Calculated properties

| formula | symmetry | functional | result |
|---|---|---|---|
| yttrium aluminum nitride Y3AlN | Pm-3m | DFT (r2SCAN) | Y 4d PDOS at E_F (states/eV/Y atom) 0.63; Al 3p PDOS at E_F (states/eV/Al atom) 0.012; N 2p PDOS at E_F (states/eV/N atom) 0.026 |
| Zr6Al2P | P-62m | DFT (r2SCAN) | Zr 4d PDOS at E_F (states/eV/Zr atom) 0.96; Al 3p PDOS at E_F (states/eV/Al atom) 0.29; P 3p PDOS at E_F (states/eV/P atom) 0.055 |
| Ba-Rh-Ag compound Ba4RhAg2 | C2/m | DFT (r2SCAN) | Ba 5d PDOS at E_F (states/eV/Ba atom) 0.61; Rh 4d PDOS at E_F (states/eV/Rh atom) 0.14; Ag 4d PDOS at E_F (states/eV/Ag atom) 0.021 |
| Mn-Pd-Ga compound MnPd6Ga3 | P21/m | DFT (r2SCAN) | Mn 3d PDOS at E_F (states/eV/Mn atom) 0.18; Pd 4d PDOS at E_F (states/eV/Pd atom) 0.23; Ga 4s PDOS at E_F (states/eV/Ga atom) 0.057; Ga 4p PDOS at E_F (states/eV/Ga atom) 0.32 |
| Fe-Ir compound FeIr8 | I4/mmm | DFT (r2SCAN) | Fe 3d PDOS at E_F (states/eV/Fe atom) 0.50; Ir 5d PDOS at E_F (states/eV/Ir atom) 0.86 |
| lanthanum iridium indium germanide La3IrIn3Ge2 | P-62m | DFT (r2SCAN) | La 5d PDOS at E_F (states/eV/La atom) 0.46; La 4f PDOS at E_F (states/eV/La atom) 0.047; Ir 5d PDOS at E_F (states/eV/Ir atom) 0.14; In 5s PDOS at E_F (states/eV/In atom) 0.009; In 5p PDOS at E_F (states/eV/In atom) 0.12; Ge 4s PDOS at E_F (states/eV/Ge atom) 0.012 |
| cesium thallium silver chloride CsTlAgCl4 | Cmcm | r2SCAN+rVV10 | Tl 6s PDOS at E_F (states/eV/Tl atom) 0.042; Tl 6p PDOS at E_F (states/eV/Tl atom) 0.028; Ag 4d PDOS at E_F (states/eV/Ag atom) 0.84; Cl 3p PDOS at E_F (states/eV/Cl atom) 0.42 |
| lanthanum indium tin nitride La4InSnN | Cmcm | DFT (r2SCAN) | La 5d PDOS at E_F (states/eV/La atom) 0.53; La 4f PDOS at E_F (states/eV/La atom) 0.064; In 5s PDOS at E_F (states/eV/In atom) 0.018; In 5p PDOS at E_F (states/eV/In atom) 0.60; Sn 5s PDOS at E_F (states/eV/Sn atom) 0.008; Sn 5p PDOS at E_F (states/eV/Sn atom) 0.098 |
| Ca-Rh-Al compound CaRh2Al2 | P4/nmm | DFT (r2SCAN) | Ca 3d PDOS at E_F (states/eV/Ca atom) 0.19; Rh 4d PDOS at E_F (states/eV/Rh atom) 0.30; Al 3p PDOS at E_F (states/eV/Al atom) 0.36 |
| vanadium cobalt germanide V2CoGe | P21/m | DFT (r2SCAN) | V 3d PDOS at E_F (states/eV/V atom) 0.91; Co 3d PDOS at E_F (states/eV/Co atom) 0.66; Ge 4s PDOS at E_F (states/eV/Ge atom) 0.010; Ge 4p PDOS at E_F (states/eV/Ge atom) 0.083 |
| Sr-La-Zn compound SrLa2Zn3 | P4/mmm | DFT (r2SCAN) | Sr 4d PDOS at E_F (states/eV/Sr atom) 0.71; La 5d PDOS at E_F (states/eV/La atom) 1.07; La 4f PDOS at E_F (states/eV/La atom) 0.14; Zn 3d PDOS at E_F (states/eV/Zn atom) 0.011 |
| Sr-Ag-Au compound Sr2Ag3Au | Fmmm | DFT (r2SCAN) | Sr 4d PDOS at E_F (states/eV/Sr atom) 0.39; Ag 4d PDOS at E_F (states/eV/Ag atom) 0.025; Au 5d PDOS at E_F (states/eV/Au atom) 0.037 |
| Hg3SeS2 | Cmc21 | r2SCAN+rVV10 | Hg 5d PDOS at E_F (states/eV/Hg atom) 0.001; Se 4p PDOS at E_F (states/eV/Se atom) 0.007; S 3p PDOS at E_F (states/eV/S atom) 0.006 |
| V-W-Mn compound V4WMn5 | P4/mmm | DFT (r2SCAN) | V 3d PDOS at E_F (states/eV/V atom) 0.44; W 5d PDOS at E_F (states/eV/W atom) 0.93; Mn 3d PDOS at E_F (states/eV/Mn atom) 0.43 |
| SrCaAu2Ge2 | P-3m1 | DFT (r2SCAN) | Sr 4d PDOS at E_F (states/eV/Sr atom) 0.21; Ca 3d PDOS at E_F (states/eV/Ca atom) 0.19; Au 5d PDOS at E_F (states/eV/Au atom) 0.10; Ge 4s PDOS at E_F (states/eV/Ge atom) 0.019; Ge 4p PDOS at E_F (states/eV/Ge atom) 0.58 |
| Pd-Cu-Ga compound Pd9CuGa2 | P4/mmm | DFT (r2SCAN) | Pd 4d PDOS at E_F (states/eV/Pd atom) 1.00; Cu 3d PDOS at E_F (states/eV/Cu atom) 0.36; Ga 4s PDOS at E_F (states/eV/Ga atom) 0.21; Ga 4p PDOS at E_F (states/eV/Ga atom) 0.19 |
| niobium nickel silicide NbNi14Si | P4/mmm | DFT (r2SCAN) | Nb 4d PDOS at E_F (states/eV/Nb atom) 0.38; Ni 3d PDOS at E_F (states/eV/Ni atom) 1.14; Si 3p PDOS at E_F (states/eV/Si atom) 0.19 |
| titanium molybdenum silicide Ti2Mo4Si5 | Ibam | DFT (r2SCAN) | Ti 3d PDOS at E_F (states/eV/Ti atom) 1.03; Mo 4d PDOS at E_F (states/eV/Mo atom) 0.80; Si 3p PDOS at E_F (states/eV/Si atom) 0.092 |
| Pt-Cu-Zn compound PtCu2Zn5 | I4/mmm | DFT (r2SCAN) | Pt 5d PDOS at E_F (states/eV/Pt atom) 0.20; Cu 3d PDOS at E_F (states/eV/Cu atom) 0.066; Zn 3d PDOS at E_F (states/eV/Zn atom) 0.007 |
| Cr-Rh-Pt compound CrRhPt2 | I4/mmm | DFT (r2SCAN) | Cr 3d PDOS at E_F (states/eV/Cr atom) 1.15; Rh 4d PDOS at E_F (states/eV/Rh atom) 1.33; Pt 5d PDOS at E_F (states/eV/Pt atom) 0.74 |
| scandium cobalt gallium carbide ScCo2GaC | Cmcm | DFT (r2SCAN) | Sc 3d PDOS at E_F (states/eV/Sc atom) 0.56; Co 3d PDOS at E_F (states/eV/Co atom) 0.85; Ga 4s PDOS at E_F (states/eV/Ga atom) 0.039; Ga 4p PDOS at E_F (states/eV/Ga atom) 0.24; C 2p PDOS at E_F (states/eV/C atom) 0.28 |
| GaSn | Cmcm | DFT (r2SCAN) | Ga 4s PDOS at E_F (states/eV/Ga atom) 0.11; Ga 4p PDOS at E_F (states/eV/Ga atom) 0.29; Sn 5s PDOS at E_F (states/eV/Sn atom) 0.080; Sn 5p PDOS at E_F (states/eV/Sn atom) 0.39 |
| plutonium cadmium antimonide PuCdSb2 | P4/nmm | r2SCAN+rVV10 | Pu 6d PDOS at E_F (states/eV/Pu atom) 0.21; Pu 5f PDOS at E_F (states/eV/Pu atom) 1.68; Cd 4d PDOS at E_F (states/eV/Cd atom) 0.005; Sb 5s PDOS at E_F (states/eV/Sb atom) 0.013; Sb 5p PDOS at E_F (states/eV/Sb atom) 0.12 |
| Ta-Ir-Au compound Ta2Ir2Au | P4/mbm | DFT (r2SCAN) | Ta 5d PDOS at E_F (states/eV/Ta atom) 0.78; Ir 5d PDOS at E_F (states/eV/Ir atom) 0.30; Au 5d PDOS at E_F (states/eV/Au atom) 0.12 |
| Pt-Zn-Al compound Pt2ZnAl2 | P-3m1 | DFT (r2SCAN) | Pt 5d PDOS at E_F (states/eV/Pt atom) 0.18; Zn 3d PDOS at E_F (states/eV/Zn atom) 0.013; Al 3p PDOS at E_F (states/eV/Al atom) 0.33 |
| CuMnIn2Te4 | I-42m | r2SCAN+rVV10 | Cu 3d PDOS at E_F (states/eV/Cu atom) 0.055; Mn 3d PDOS at E_F (states/eV/Mn atom) 0.79; In 5s PDOS at E_F (states/eV/In atom) 0.45; In 5p PDOS at E_F (states/eV/In atom) 0.12; Te 5s PDOS at E_F (states/eV/Te atom) 0.032; Te 5p PDOS at E_F (states/eV/Te atom) 0.25 |
| ZrTaB2 | Amm2 | DFT (r2SCAN) | Zr 4d PDOS at E_F (states/eV/Zr atom) 0.51; Ta 5d PDOS at E_F (states/eV/Ta atom) 0.54; B 2p PDOS at E_F (states/eV/B atom) 0.072 |
| Sr2Mn12P7 | P-6 | DFT (r2SCAN) | Sr 4d PDOS at E_F (states/eV/Sr atom) 0.39; Mn 3d PDOS at E_F (states/eV/Mn atom) 0.66; P 3p PDOS at E_F (states/eV/P atom) 0.085 |
| RhPd3Sn2 | Pmc21 | DFT (r2SCAN) | Pd 4d PDOS at E_F (states/eV/Pd atom) 0.14; Rh 4d PDOS at E_F (states/eV/Rh atom) 0.47; Sn 5s PDOS at E_F (states/eV/Sn atom) 0.028; Sn 5p PDOS at E_F (states/eV/Sn atom) 0.22 |
| Hf-Sn-Bi compound Hf6SnBi | Pm-3 | DFT (r2SCAN) | Hf 5d PDOS at E_F (states/eV/Hf atom) 1.37; Sn 5s PDOS at E_F (states/eV/Sn atom) 0.023; Sn 5p PDOS at E_F (states/eV/Sn atom) 0.22; Bi 6s PDOS at E_F (states/eV/Bi atom) 0.025; Bi 6p PDOS at E_F (states/eV/Bi atom) 0.17 |
| TiAuSi | Pnma | DFT (r2SCAN) | Ti 3d PDOS at E_F (states/eV/Ti atom) 1.43; Au 5d PDOS at E_F (states/eV/Au atom) 0.12; Si 3p PDOS at E_F (states/eV/Si atom) 0.11 |
| Y2GaS | Cmcm | DFT (r2SCAN) | Y 4d PDOS at E_F (states/eV/Y atom) 0.57; Ga 4s PDOS at E_F (states/eV/Ga atom) 0.012; Ga 4p PDOS at E_F (states/eV/Ga atom) 0.26; S 3p PDOS at E_F (states/eV/S atom) 0.044 |